Computed values

crystal; system; method; remark; result
Zn at the Ru(0001)/β-Si3N4(0001) coincidence interface; substituting on the most compressed Ru site, one solute atom per 1.58 nm², matched at 25:3 surface cells, rotated by 30°, Si3N4 strained by 2.6% and 2.6%; r2SCAN; "not checked against measurements; an idealized interface, with no sites tried inside the Si3N4"; solute segregation energy, referenced to a substitutional site in bulk Ru (negative values favour segregation) -0.17 eV
an O vacancy near the interface of orthorhombic Hf0.5Zr0.5O2(100) on amorphous Al2O3; 0.0 Å into the amorphous Al2O3 from interface 1, total charge 0, reaction: among the atoms of the O vacancy + H2, a step that breaks Al-H and Al-H and forms Zr-H and Hf-H; r2SCAN; "one path at one site in one model; a more direct path may be much lower; a higher saddle may be missing; more than one step, with one saddle converged; the products have a lower arrangement; only H's modes are counted, with one too many at the saddle; not checked against measurements"; "ZPE correction to the forward barrier (H) -0.061 eV; zero-point correction to the forward migration or reaction barrier for ²H -0.043 eV; ΔZPE‡_rev (H) -0.038 eV; ZPE correction to the reverse activation energy (D) -0.027 eV; ΔE_ZPE (reaction, H) -0.023 eV; zero-point vibrational energy (ZPVE) correction to the energy of reaction, deuterium case -0.017 eV"
gaseous MoCl(CO)2⁺; triplet, cation of: dicarbonylchloromolybdenum; r2SCAN-D4//ωB97X-D3(BJ); a ground state's spin is unsure; relative electronic energy of the quintet state (triplet = 0) 0.36 eV
gas-phase ion-pair dissociation e⁻ + MoF5(NH2) → MoF4(NH2)⁺ + F⁻ + e⁻; -; ωB97M-V//ωB97X-D3(BJ); not checked against measurements; minimum energy thermochemically required for the reaction at 0 K 9.28 eV
a-SiO2 with a surface OH coverage of 4.1 per nm²; "MoO2Cl2 adsorbed on a full inhibitor layer of (dimethylamino)trimethylsilane (bound by SiMe3(NMe2) + H* → SiC3H9* + C2H7N; 2.8 per nm²), cell footprint 1.45 nm², gas pressure set to 10 Pa"; transition-state theory on optB88-vdW//r2SCAN+rVV10; "not checked against measurements; one patch of a glass that a learned potential made; the slab has a lower form; with estimated vibrations"; log10(equilibrium coverage) of the molecularly adsorbed species at 400 °C, as a fraction of sites and with reactions neglected -9.1
perovskite (SrTiO3)_4 containing 1 substitutional Hf at Ti positions; single-domain (001) thin film, +2% in-plane biaxial strain, P1 structure, pseudocubic notation with a ≤ b, 0 K, strain held fixed; LDA; "the same calculation in r2SCAN+rVV10 missed its lab check; for one orientation of the dopants; the cell is polar, so this may be a frozen ferroelectric's response; omits the quantum motion that keeps real SrTiO3 non-polar"; "average static dielectric constant 72.6; static relative permittivity along the film normal 101; a-axis static dielectric constant 55.8; static κ along the b axis 60.9; static dielectric tensor component εcc 101"
hydrogenated amorphous silicon, with 10% H (modelled as H12Si108); one Ne atom, at one cell's lowest site, centred 2.47 Å from the nearest atom of the undisturbed glass, closest contact Ne to H 2.41 Å, at rest; r2SCAN+rVV10; "a learned potential made the glass; bonds of the glass change"; "net charge on the Ne atom by Bader partitioning -0.04 e; greatest distance moved by any atom of the glass 1.48 Å; strain energy E_strain of the host glass 0.23 eV; residual E_strain (gas removed) 0.23 eV"
free-standing wz-GaN(0001) (bulk space group P6_3mc, thickness of 6 cation layers); 2×2 slab model with a 35 Å² cross section, F⁻/H⁺ added to the positive/negative side, 3 per side; r2SCAN+rVV10; not checked against measurements; "expansion (+) or contraction (−) of the 1–2 cation layer spacing relative to bulk (numbering starts at the face the polarization points toward) -0.1 %; expansion (+) or contraction (−) of the 2–3 cation layer spacing relative to bulk (numbering starts at the face the polarization points toward) -0.1 %; expansion (+) or contraction (−) of the 3–4 cation layer spacing relative to bulk (numbering starts at the face the polarization points toward) -0.1 %; expansion (+) or contraction (−) of the 4–5 cation layer spacing relative to bulk (numbering starts at the face the polarization points toward) 0.0 %; expansion (+) or contraction (−) of the 5–6 cation layer spacing relative to bulk (numbering starts at the face the polarization points toward) 0.2 %"
the reaction Rh(CH3)Cl2* + H* → RhCl2* + CH4* on Rh(111); -; harmonic transition-state theory on RPBE//rev-vdW-DF2; -; "base-10 logarithm of the per-site forward rate constant in s⁻¹ at 200 °C and unit coverages 8.5; base-10 logarithm of the per-site forward rate constant in s⁻¹ at 300 °C and unit coverages 9.2; base-10 logarithm of the per-site forward rate constant in s⁻¹ at 400 °C and unit coverages 9.8; log10 of the reverse rate constant in s⁻¹ at 300 °C, per site at unit coverages 3.8"
hydroxylated m-HfO2(-111) slab with 2.3 singly coordinated and 2.3 bridge-bonded OH groups per nm² of surface; "Hf atom (in C8H20HfN2; bonded to 2 N, and to 4 O of the surface) of the adsorbed product of the step O-H* + O-Hf(NEt2)3* → (O)2Hf(NEt2)2* + HNEt2 (earlier: Hf(NEt2)4 binds at O-H and loses NEt2 as HNEt2), adsorbate coverage of 0.76 per nm²"; PBEsol ΔSCF on r2SCAN+rVV10 geometries; "its lab check passed, but had no case like this; its calibration, in a metal, may not carry over; the product may have lower forms; less sure for a transition metal in a compound"; Hf 4f7/2 BE (vs. E_vac of the adsorbate-free surface, one-point calibration to experiment) 20.05 eV
non-crystalline SiO2 with 1 mol of OH per 6 mol of Si (simulation cell Si36O75H6); reaction Si-O + HF → Si-F + H-O of one molecule with one Si-O bond, attack on Si bonded to 4 O, cleaving one typical 1.62 Å bond to O that bridges 2 Si at 131°; PBE0-D3(BJ) on r2SCAN+rVV10 geometries; the glass is a bond-switching model; "calculated Eg(Γ) before the molecule arrives 8.18 eV; calculated Eg(Γ) of the cell in the reactant complex 8.23 eV"
post-reaction complex for the gas-phase ligand metathesis PtF6 + Al(CH3)3 → Pt(CH3)F5 + Al(CH3)2F; triplet multiplicity; PW6B95-D3(BJ)//ωB97X-D3(BJ); "not checked against measurements; strong spin-orbit coupling is left out"; enthalpy change from the free reactants at 298 K -620.1 kJ/mol
amorphous oxide of In and Zn in the atomic ratio 1:3; "Zn atom (neighbours O at 1.94, 1.98, 1.99 and 2.08 Å; nearest metal Zn at 2.69 Å), no defects, quench #4"; r2SCAN; "not checked against measurements; a learned potential made the glass"; initial-state Zn 1s core-level shift (CLS) from the mean Zn binding energy in the defect-free film -0.15 eV
pristine RuAl (110) facet; "surface Ru atom (bonded to 6 Al and 4 Ru, and to O of the adsorbate; 0.1 Å above the adsorbate-free surface's top heavy atom) beside reacted MoO2Cl2 (split into Cl2MoO (on Al and Ru) and O (on Al and Ru)), adsorbate coverage of 1.00 per nm²"; r2SCAN ΔSCF on r2SCAN+rVV10 geometries; "its lab check passed, but had no case like this; other products may be lower"; "binding energy offset of the ruthenium 3d5/2 photoemission peak from the substrate's own peak 0.06 eV; initial-state contribution to the Ru 3d5/2 core-level shift relative to the substrate peak 0.23 eV; final-state contribution to the Ru 3d5/2 core-level shift relative to the substrate peak -0.17 eV"
the reaction SiF3I* → SiF3* + I* on Si-terminated hexagonal MoSi2(10-11); -; optB88-vdW//rev-vdW-DF2; the same calculation in rev-vdW-DF2 missed its lab check; "activation barrier relative to the adsorbed reactant 0.42 eV; transition-state level on the energy profile, with the gas-phase reactant as zero -0.03 eV"
elementary step cyclo[C(CHC)CCHCHCH]* + O* -> cyclo[C(CHC)CCCHCH]* + OH* on the Ir(111) surface; -; harmonic transition-state theory on RPBE//rev-vdW-DF2; -; "base-10 logarithm of the per-site forward rate constant in s⁻¹ at 200 °C and unit coverages 0.3; base-10 logarithm of the per-site forward rate constant in s⁻¹ at 300 °C and unit coverages 2.7; base-10 logarithm of the per-site forward rate constant in s⁻¹ at 400 °C and unit coverages 4.4; log10 of the reverse rate constant in s⁻¹ at 300 °C, per site at unit coverages 3.8"
Zr–O bond scission in ZrF3-OZr(OH)3, a molecular model of ZrO2, via acidic hydrolysis with H3O⁺ in water; hydrolysis reaction, 3 additional explicit waters, etchant concentration 1 mol/L; ωB97M-V/SMD//B3LYP-D4; "this method missed its lab check; the change with temperature is unreliable; the metal has fewer neighbors than in many solids, so may react far more easily than its film; the metal may hold too few waters; ωB97M-V's barriers on metals are below measured ones; forms with a further bridge, which can be much lower, were left out"; "largest free energy barrier at 80 °C measured from the reactants or any preceding minimum 51.7 kJ/mol; common logarithm of the transition-state theory (TST) rate per bond per second in 1 molar etchant at 80 °C 5.2; largest free energy barrier at 160 °C measured from the reactants or any preceding minimum 50.5 kJ/mol; common logarithm of the transition-state theory (TST) rate per bond per second in 1 molar etchant at 160 °C 6.9"
dichloro(tetramethylethylenediamine)cobalt adsorbed on hydroxylated α-Al2O3(0001), with 15.3 bridging OH per nm²; coverage 0.73 per nm², intact; r2SCAN+rVV10; -; "Bader charge on the adsorbate (net, positive for electron loss) 0.04 e; adsorption-induced vacuum level shift -1.11 eV; adsorbate spin magnetic moment from Hirshfeld partitioning (absolute value) 2.95 Bohr magnetons"
vacuum-separated ZrO2 (110) slab containing 2 cation planes and constructed from the tetragonal structure (space group P42/nmc); Miller indices refer to a 3.6 × 3.6 × 5.2 Å cell, 2 O per 26 Å² cell on each surface replaced by 2 F each; one-shot HSE06 on r2SCAN+rVV10 orbitals and geometries; "not checked against measurements; the film left that phase as it relaxed, and what it became depends on the search; the bare film was held to its symmetry"; total-energy change per oxygen atom of the bare film replaced by 2 F, with uptake of HF and release of H2O (exothermic if negative) -3.385 eV
the aqueous conversion of [CaCl(H2O)6]⁺ (pentagonal bipyramidal, singlet) to [CaCl(H2O)5]⁺ (octahedral, singlet); balanced by liquid water; r2SCAN-D4/SMD//B3LYP-D4 with no outer waters; not checked against measurements; standard Gibbs energy change at 25 °C -1.3 kJ/mol
glassy InGaZnO4; "O atom (neighbours In at 2.16 Å (which has 4 O), Zn at 2.16 Å (5 O), In at 2.17 Å (5 O), In at 2.37 Å (6 O); 2.69 Å from the defect) at an O vacancy holding one H (charge +1; as H on metal; the missing O was bonded to 3 In and 1 Zn; nearest metals Zn at 1.9 Å, In at 2.0 Å, In at 2.4 Å, In at 2.4 Å and Ga at 3.5 Å)"; r2SCAN; "not checked against measurements; a learned potential made the glass; without the cell's charged background, about 0.2 eV higher per unit of positive charge; with the core hole its sign may differ"; "initial-state O 1s core-level shift (CLS) from the mean O binding energy in the defect-free film 0.59 eV; initial-state O 1s core-level binding energy shift relative to the same atom in the defect-free structure 0.47 eV"
α-PbO2-type TiO2 co-doped with 2 Y on Ti sites and 2 Cl on O sites in 8 formula units; minimum-energy configuration among those examined, no residual stress, sp. gr. P-1; r2SCAN+rVV10; "not checked against measurements; the α-PbO2-type cell is probably only metastable; the α-PbO2-type cell is partly reconstructed; the α-PbO2-type cell's phonons weren't tested"; "length of the shortest cell axis 4.985 Å; intermediate unit-cell dimension 5.057 Å; largest unit cell length 6.095 Å; formula unit volume Vfu 37.55 Å^3; maximum displacement from an ideal lattice site 0.69 Å"
initially bare Ni(100), after adsorbing 12.5 N per nm²; reaction N(g) → N(surface), 0.96 nm² cell; r2SCAN+rVV10; "this method missed its lab check; a lower structure may exist; a rebuilt layer, which a real surface needn't reach; its electronic state is in doubt; the slab may be too thin"; mean differential reaction energy over the range from zero to this coverage -5.32 eV
dissociation of adsorbed MoF2 into adsorbed MoF and F on Mo(321); -; harmonic transition-state theory on r2SCAN+rVV10//rev-vdW-DF2; the same calculation in rev-vdW-DF2 missed its lab check on barriers; "log10 kf(200 °C) in s⁻¹ 12.9; log10 kf(300 °C) in s⁻¹ 12.9; log10 kf(400 °C) in s⁻¹ 12.9; log10 of the reverse rate constant in s⁻¹ at 300 °C, per site at unit coverages 6.5"